DFT results

According to PBEsol, a sheet of WReSe3S has a density of states within about 0.4 eV of the Fermi level of 0.370 states/eV per atom.
At the r2SCAN level, substitutional Hg on the Ga site in trigonal Al3Ga2NiSc3 (P31m, #157) (1-in-6 replacement) shows a density of states within about 0.4 eV of the Fermi level of 0.317 states/eV per atom.